Computed values

Compound	Space group	System	Method	Remark	Result
a-InGaO (In:Ga = 1:5)	-	O atom (neighbours Ga at 1.91 Å (which has 5 O), Ga at 2.02 Å (5 O), In at 2.05 Å (6 O), In at 2.23 Å (6 O)), defect-free, quenched sample 3, 1 eV broadening, energy scale calibrated to ZnO's measured peak	r2SCAN with half a core hole	such values missed their lab check; a learned potential made the glass	O K-edge absorption onset at a cross section of 0.25 Mb 532.49 eV; intensity-weighted mean energy of the O K-edge absorption (528–548 eV) 539.20 eV; energy of the 1st of 2 peaks in the oxygen K-edge X-ray absorption spectrum 534.4 eV; energy of the 2nd of 2 peaks in the O K-edge XANES 540.0 eV
α-Al2O3	-	Cu_i defect, net spin 0 μB at charge +1 and 1 μB at charge 0	HSE06	one charge is never the lowest (negative U)	ΔQ (+1/0) 3.30 amu^½ Å; maximum ionic displacement between the +1 and 0 charge states 0.34 Å
Ta4N5	I4/m	interstitial H, most stable site, H next to 1 N	r2SCAN	-	q_Bader(H) 0.48 e; V_Bader(H) 2.2 Å3
polar Pca2₁ phase of ZrO2 with 6.25 cat.% Sn	-	(001) film at +2% biaxial strain, one quasi-random Zr30Sn2O64 cell	r2SCAN	not checked against measurements	orientationally averaged static dielectric constant, clamped cell 28.1; static dielectric constant normal to the film at fixed strain 30.6; ⟨ε_∞⟩ 4.97; static dielectric constant along the long a axis at fixed strain 21.0; κ along b (static, fixed strain) 32.6; polar-axis (c) static dielectric constant, strain-clamped 30.6
surface Si vacancy on Si-terminated WSi2(101) (C11b phase)	-	ideal cut, lowest-energy termination	RPBE	the same calculation in r2SCAN missed its lab check on pure metals' adatoms; this ideal face wouldn't be stable in equilibrium; may not be converged with the cell's size	diffusion activation energy Q = E_f + E_m along [010], stoichiometric crystal at 300 °C 2.99 eV; activation energy for diffusion perpendicular to [010] (formation + migration), stoichiometric crystal at 300 °C 3.32 eV
Zr_i in amorphous Ru80P20	-	relaxed from the largest voids, mean over sites	r2SCAN	a learned potential made the glass	Bader effective charge of Zr at its stable site, positive for electron loss 1.68 e; Bader atomic volume of Zr in the relaxed resting position 12.1 Å3; magnetic moment of Zr at its equilibrium site 0 Bohr magnetons; nearest-neighbor distance of Zr in the relaxed structure 2.63 Å
In2O3 (Ia-3) with Br on 1.04% of the O sites (4.8×10²⁰ cm⁻³)	-	periodic array of neutral dopants, at the undoped r2SCAN lattice, no spin-orbit coupling	TASK on r2SCAN geometries	not checked against measurements	ratio of free-electron concentration to dopant concentration 1
W2C	P-31m	vacancy-mediated Mn diffusion, on W's site, paired with a vacancy of W	optB86b-vdW on r2SCAN geometries	-	magnetic moment of Mn in the lowest-energy state 2.20 Bohr magnetons
bare Ta(110)	-	ordered monolayer of the carboxylic acid C3H6O2 (R-COOH → RCOO* + ½ H2, R = ethyl), 3.72 molecules per nm², 2 per cell	BEEF-vdW on rev-vdW-DF2 geometries	not checked against measurements; a carboxylate has bent over, and binds through its carbon too	reaction energy per molecule relative to the uncoated surface and gas-phase molecules (negative = favorable) -3.03 eV
H-passivated Ge(111) surface with one H per top-layer Ge	-	ordered monolayer of the alkene C14H28 (Ge-H* + R-CH=CH2 → Ge-CH2CH2R*, R = dodecyl), 4.81 molecules per nm², 2 per cell	BEEF-vdW on rev-vdW-DF2 geometries	not checked against measurements	reaction energy per molecule relative to the uncoated surface and gas-phase molecules (negative = favorable) -1.83 eV
a-In–Ga–Zn–O with cation ratio In:Ga:Zn = 2:1:3	-	Zn atom (bonded to 4 O; 3.55 Å from the defect) at an O vacancy holding one H (charge +1; as H on metal; the missing O was bonded to 3 In; nearest metals In at 2.1 Å, In at 2.2 Å, In at 2.6 Å, Ga at 2.7 Å and Ga at 3.2 Å)	r2SCAN	not checked against measurements; a learned potential made the glass; without the cell's charged background, about 0.2 eV higher per unit of positive charge; with the core hole its sign may differ	initial-state Zn 1s core-level binding energy shift relative to the Zn average in the defect-free film 0.31 eV; initial-state Zn 1s core-level binding energy shift relative to the same atom in the defect-free structure 0.11 eV
free-standing (0001) film of hexagonal La2O3, space group P-3m1, 6 cation layers thick	-	indexed on a 3.9 × 3.9 × 6.1 Å cell, 2×2 cell, bare, doped with 1 Lu for La per 53 Å² cell, dopants in the outermost cation layer	r2SCAN+rVV10	not checked against measurements	mean effective coordination number (ECoN) of Lu 5.9; mean Lu bond distance 2.324 Å; average Bader charge of Lu 2.12 e; average change in the vectors between bonded atoms far from any dopant 0.03 Å
Co(CO)3(NO)* → Co(CO)3* + NO* on Si-terminated CoSi2(111) with 5.4 CH3 nm⁻² preadsorbed	-	1.12 nm² cell	harmonic transition-state theory on optB88-vdW//rev-vdW-DF2	the same calculation in rev-vdW-DF2 missed its lab check on clean surfaces' barriers; the surface itself rearranges; may be too fast, as any rise to the separated fragments isn't counted	log10 k_f(200 °C) in s⁻¹ 8.5; log10 k_f(300 °C) in s⁻¹ 9.3; log10 k_f(400 °C) in s⁻¹ 9.8
AlPt	P213	freestanding 0.73-nm-thick (100)-oriented thin film, 6 atomic layers, both faces Al/Pt-terminated and cut 0.92 Å above the next Al/Pt layer, with 4.2 N atoms/nm² adsorbed in an ordered layer on the top face	PBEsol + non-self-consistent spin-orbit coupling on rescaled r2SCAN geometries	-	electronic density of states D(E_F) per atom of the conducting material 0.347 states/(eV atom)
a-In–Ga–Zn–O with cation ratio In:Ga:Zn = 10:1:1	-	O atom (bonded to 4 In; 2.72 Å from the defect) at an O vacancy holding one H (charge -1; as H on metal; the missing O was bonded to 4 In; nearest metals In at 2.0 Å, In at 2.5 Å, In at 2.5 Å, Ga at 2.7 Å and In at 3.2 Å)	LAK on r2SCAN geometries	such values missed their lab check; a learned potential made the glass; it may ionize in a larger cell; metals trap two of the electrons, and in HSE06 such forms are almost never as stable as charge +1; includes a lasting rearrangement of the glass	¹⁷O QCC (C_Q) -3.34 MHz
near-interface As vacancy at Al2O3 on cation-terminated In0.5Ga0.5As(001)	-	4.9 Å into the In0.5Ga0.5As from interface 1, the upper cation-terminated (001) face of In0.5Ga0.5As against Al2O3, at a site bonded to 2 Ga + 2 In	HSE06	one site in one model	total spin magnetization in charge state 0 1 Bohr magnetons; closest In–In distance across the vacancy at charge 0 3.06 Å; max. Hirshfeld spin per atom (Ga, q = 0) 0.33 Bohr magnetons
NH2/NH-terminated β-Si3N4(0001) (6.0 NH2 nm⁻², 6.0 NH nm⁻²)	-	band of the antisymmetric stretch of H bonded to two B (one mode per cell) at the reacting site after the step N-H* + B2H6 → N-B2H5* + H2, 1.5 nm² cell	r2SCAN+rVV10	not checked against measurements; the product may have lower forms	infrared intensity I_⊥ (per cell, field perpendicular to the surface plane) 1.5 km/mol
reaction AlCpI2* → AlCpI* + I* on Al/Cu-terminated η2-CuAl(001) (axes b < c < a)	-	-	RPBE//rev-vdW-DF2	this method puts whole depositions too far uphill; an adsorbate's ring lies on the surface, and has nearly left its metal; an adsorbate has partly split	ΔE of reaction with adsorbates at infinite separation -0.14 eV
Si vacancy near the SiO2/relaxed Si0.25Ge0.75(001) interface	-	8.0 Å into the Si0.25Ge0.75 from interface 1, at a site bonded to 3 Ge + 1 Si	HSE06	one site in one model; one charge is only metastable; includes a wider rearrangement of the stack; the carrier is trapped on other atoms nearby; not converged with the cell's size; this method missed its lab check	vertical trap level above E_V of Si0.25Ge0.75, charge state +1 → 0 0.01 eV; relaxation energy after the vertical transition from charge +1 to 0 0.15 eV; vertical trap level above E_V of Si0.25Ge0.75, charge state 0 → +1 -0.35 eV; relaxation energy after the vertical transition from charge 0 to +1 0.20 eV; ΔQ (+1/0) 4.1 amu^½ Å
SiH2I2/MgO(100), clean surface	-	coverage 0.71 per nm², intact	r2SCAN+rVV10	-	shortest bond from adsorbate I to surface Mg 3.05 Å; shortest bond from adsorbate Si to surface O 1.69 Å; largest adsorption-induced change in I-Si bond length 0.204 Å; largest adsorption-induced change in Si-H bond length 0.028 Å
clean monoclinic HfO2(-111) slab	-	surface O atom (bonded to 2 Hf, and to C of the adsorbate; 0.1 Å above the adsorbate-free surface's top heavy atom) beside intact adsorbed CoCp(CO)2, coverage 0.76 per nm²	r2SCAN ΔSCF on r2SCAN+rVV10 geometries	its lab check passed, but had no case like this	O 1s BE (vs. E_vac of the adsorbate-free surface, one-point calibration to experiment) 536.63 eV; O 1s chemical shift referenced to the substrate's own O 1s line 1.15 eV; O 1s core-level shift excluding final-state screening, relative to the same line of the substrate 0.72 eV; ΔBE_final(O 1s) vs. substrate peak 0.43 eV
Si	-	Au_Si-In_Si pair, charge +1, spin 1/2, about Cs symmetry, nucleus: Au with 3 Si at 2.40 to 2.43 Å and 1 In at 2.73 Å, part of the defect, 2.4 Å from the atom with the most spin	PBEsol on HSE06 geometries	-	local spin population from Voronoi analysis 0.107 electrons
C-doped GaSb (F-43m, 5.5×10²⁰ cm⁻³, 3.12% of Sb sites substituted)	-	periodic array of neutral dopants, at the undoped r2SCAN+rVV10 lattice, no spin-orbit coupling	TASK on r2SCAN geometries	not checked against measurements	Fermi level depth below the valence band maximum (undoped host, rigid-band approximation, same hole concentration) 0.272 eV; density of states at E_F with the host bands unperturbed and E_F shifted to give the same hole concentration 3.2e+21 per eV per cm³
an O vacancy near the interface of SiO2 on the polar faces of GaN	-	3.0 Å into the amorphous SiO2 from interface 1, the Ga face, (0001), of GaN against SiO2, total charge 0, reaction: Si-Si + H2O → Si-OH + H-Si	RPBE + transition-state theory with a kT/h prefactor	one path at one site in one model; may include a change elsewhere in the stack; not checked against measurements	log10 of the ZPE-corrected forward rate constant in s⁻¹ at 125 °C 2.5; log10 of the ZPE-corrected forward rate constant in s⁻¹ at 400 °C 7.0; log10(k_reverse [s⁻¹]) at 125 °C, incl. ZPE -9.1; log10(k_reverse [s⁻¹]) at 400 °C, incl. ZPE 0.1
an extra Ta atom in hydrogenated amorphous silicon carbonitride (SiCN:H) with 39% H	-	mean over cells' lowest sites	HSE06 on r2SCAN geometries	not checked against measurements; the glass is a bond-switching model; an electronic state is unsure	(3+/2+) thermodynamic transition level above the valence band edge 0.52 eV
Ir(111) (clean)	-	band of the symmetric C-H stretch of CH2 bonded to C and Ir (one mode per cell) at the reacting site after the step Pt(MeCp)Me3 → C9H15Pt* + H* (Pt(MeCp)Me3 dissociates at a C-H bond of the ring's methyl), 1.0 nm² cell	PBEsol	not checked against measurements; the product may have lower forms	infrared intensity I_⊥ (per cell, field perpendicular to the surface plane) 0.7 km/mol
rearranged form of bare β-Ga2O3(010)	-	recoil ejection of Ga from the surface, kick 25° from the outward normal at a random open azimuth to the Ga atom, which has 4 Ga-O bonds to the surface and lies 0.29 Å below the highest atom, 1.37 nm² cell at 0 K	HSE06 on r2SCAN geometries	not checked against measurements	neutral Ga removal energy at frozen geometry 11.26 eV
gadolinium-doped HfO2, antipolar orthorhombic phase (Pbca), 6.25% of cation sites doped, 1.56% of oxygen sites vacant as compensation	-	clamped to the polar phase's (001) plane at +3% biaxial strain, in its own lowest orientation, one quasi-random Hf30Gd2O63 cell	r2SCAN+rVV10	not checked against measurements	min(a_pc, b_pc, c_pc) 4.908 Å; intermediate edge length of the pseudocubic cell 5.187 Å; largest pseudocubic lattice parameter 5.408 Å
interstitial N near the interface of SiO2 on Si3N4	-	1.1 Å into the amorphous SiO2 from interface 2, bonded to 1 N + 1 Si at charge +1, bonded to 3 Si at charge -3	TASK	one site in one model; includes a wider rearrangement of the stack; the defect moves or rebonds away from this site; not converged with the cell's size; an unsure charge correction; the same calculation in HSE06 missed its lab check	U_eff = E(q+1) + E(q−1) − 2E(q) at q = -2 -0.74 eV
second transition state in the aqueous oxidation of the Si-Si bond of SiF-Si at a corner of a ten-atom cage cut from silicon and capped with H, as on a (111) face (a cluster model of silicon) by H2O2 with F⁻	-	3 further explicit waters, etchant at 1 mol/L, its parts already together, multistep oxidation; at this point: Si-O forms, Si-Si breaks, O-O breaks and H transfer	ωB97M-V/SMD//B3LYP-D4	-	Wiberg bond index (WBI) for the Si-Si bond to the departing group 0.75; IAO partial charge of the central Si 0.84 e; IAO atomic charge on the departing Si atom 0.15 e
tetragonal TiSrO3	I4/mcm	Tc_Ti defect, charge 0, spin 3/2, about C1 symmetry, nucleus: O with 2 Ti at 1.88 to 2.04 Å and 2 Sr at 2.66 to 2.70 Å, 4.4 Å from the atom with the most spin	DD-PBE0 on HSE06 geometries	some of the distortion may be the host's own	¹⁷O Fermi contact term -0.20 MHz; ¹⁷O anisotropic HFCC A_aniso (A∥ = A_iso + 2A_aniso) -0.41 MHz; nuclear quadrupole coupling constant of ¹⁷O -0.90 MHz; local spin population from Voronoi analysis 0.006 electrons
Pt2Si	I4/mmm	free-standing 0.66 nm thick (101) film, 6 atomic layers, both faces Pt-terminated and cut 0.82 Å above the next Si layer, 300 K, current along [010]	PBEsol + non-self-consistent spin-orbit coupling on rescaled r2SCAN geometries	not checked against measurements	ballistic electrical conductance per unit width with a rigid -0.2 eV shift of the Fermi level 3.94 G₀/nm; ballistic electrical conductance per unit width with a rigid -0.1 eV shift of the Fermi level 4.00 G₀/nm; ballistic electrical conductance per unit width with a rigid +0.1 eV shift of the Fermi level 4.28 G₀/nm; ballistic electrical conductance per unit width with a rigid +0.2 eV shift of the Fermi level 4.58 G₀/nm